First-principles data

[r2SCAN+rVV10] FeSc₂SiGe (space group #44) (remark: doubtful: it includes the strain energy of another functional's geometry): ΔH_mix relative to FeSc₂Si₂ (Immm) and FeSc₂Ge₂ (Immm) = 30.29 meV/atom